Calculated properties

WC run on TiNbGe₂ (Pmm2, #25), lattice fixed to that of TiVGe₂ finished: density of states within about 0.2 eV of the Fermi level = 0.476 states/eV per atom, mean Fermi velocity = 5.439 10⁵ m/s
GGA-PBE run on TlGaBi₂ (P4/mmm, #123), -1.6% uniaxial deformation along [100] finished: density of states within about 0.2 eV of the Fermi level = 0.475 states/eV per atom, uniaxial stress, positive in tension = -0.281 GPa
RPBE run on BaPbO2S (P4/mmm), at 4.5 GPa (remark: doubtful) finished: density of states within about 0.2 eV of the Fermi level = 0.233 states/eV per atom
optB88-vdW run on CsCl-type MgLa finished: density of states within about 0.2 eV of the Fermi level = 0.989 states/eV per atom, mean Fermi velocity = 3.772 10⁵ m/s, shear modulus (Hill average) = 21.40 GPa, transverse speed of sound in a polycrystal = 2.201 km/s, elastic Debye temperature = 232.3 K
MS2 run on Ru3SiGe4 (P3m1) finished: density of states within about 0.2 eV of the Fermi level = 0.714 states/eV per atom
LDA run on Ag₃Au₃Sn₂ (R3̄m, #166) finished: density of states within about 0.2 eV of the Fermi level = 0.251 states/eV per atom
r²SCAN run on Pt₃PdSi₄ (Pm, #6), shear strain of +1.2% between the [001] and [100] directions finished: density of states within about 0.2 eV of the Fermi level = 0.218 states/eV per atom
r²SCAN run on In₂Al₂PAs₃ (R3m, #160), ε_biax = -2.4% in the (112̄0) plane, all other strains zero finished: density of states within about 0.2 eV of the Fermi level = 0.389 states/eV per atom, energy relative to the unstrained cell = 14.21 meV/atom, mean in-plane stress, positive in tension = -5.062 GPa
GGA-PBE run on TiTaN₂ (P3m1, #156) finished: density of states within about 0.2 eV of the Fermi level = 0.721 states/eV per atom, mean Fermi velocity = 2.719 10⁵ m/s
GGA-PBE run on Hf2S2SeTe (P3m1) finished: density of states within about 0.2 eV of the Fermi level = 0.224 states/eV per atom
GGA-PBEsol run on ZrWGeSi₃ (Amm2, #38), lattice fixed to that of TaWGeSi₃ finished: density of states within about 0.2 eV of the Fermi level = 0.335 states/eV per atom
PBE+D3(BJ) run on Au₅Sb (R32, #155) finished: density of states within about 0.2 eV of the Fermi level = 0.289 states/eV per atom
AM05 run on CrNiTe₂ (P3̄m1, #164) finished: density of states within about 0.2 eV of the Fermi level = 0.665 states/eV per atom, mean Fermi velocity = 3.876 10⁵ m/s, spin polarisation near the Fermi level = 34.91 %, largest spin moment on one atom = 2.738 μB
GGA-PBE run on TiPdNi₂Si₄ (Pm, #6), shear strain of +3.6% between the [001] and [010] directions finished: density of states within about 0.2 eV of the Fermi level = 0.568 states/eV per atom
r²SCAN run on CuPt (P4/mmm, #123) finished: density of states within about 0.2 eV of the Fermi level = 0.827 states/eV per atom
GGA-PBE run on WMoN2 (P3m1), +5.4% shear strain between [11-20] and [1-100] finished: density of states within about 0.2 eV of the Fermi level = 0.363 states/eV per atom, energy relative to the unstrained cell = 19.67 meV/atom, shear stress = 11.13 GPa
GGA-PBEsol run on Ni₃GeSi (Cmcm, #63) finished: density of states within about 0.2 eV of the Fermi level = 0.401 states/eV per atom
GGA-PBEsol run on NbTaC₂ (R3̄m, #166) finished: density of states within about 0.2 eV of the Fermi level = 0.359 states/eV per atom
GGA-PBEsol run on Cs₂IrCl₆ (Fm3̄m, #225) finished: density of states within about 0.2 eV of the Fermi level = 0.743 states/eV per atom, spin polarisation near the Fermi level = -82.25 %, largest spin moment on one atom = 0.581 μB
GGA-PBEsol run on W₃Mo₂ (Fmmm, #69), (001) biaxial strain, ε = -3% finished: density of states within about 0.2 eV of the Fermi level = 0.529 states/eV per atom, mean in-plane stress, positive in tension = -18.47 GPa
LAK run on TaMoN₂ (P3̄m1, #164), (101̄0) biaxial strain, ε = +1.6% finished: density of states within about 0.2 eV of the Fermi level = 0.417 states/eV per atom, mean Fermi velocity = 5.837 10⁵ m/s, energy relative to the unstrained cell = 10.66 meV/atom, mean in-plane stress, positive in tension = 10.15 GPa
GGA-PBEsol run on ZrNbCrN₃ (Imm2, #44), ε_biax = -2.25% in the (001) plane, all other strains zero finished: density of states within about 0.2 eV of the Fermi level = 0.447 states/eV per atom, spin polarisation near the Fermi level = 4.51 %, largest spin moment on one atom = 2.131 μB, energy relative to the unstrained cell = 23.61 meV/atom, mean in-plane stress, positive in tension = -16.67 GPa
r²SCAN run on ZrSnS4 (Cmmm) finished: density of states within about 0.2 eV of the Fermi level = 0.040 states/eV per atom
LDA+SOC run on GeSe (P6₃/mmc, #194) finished: density of states within about 0.2 eV of the Fermi level = 0.149 states/eV per atom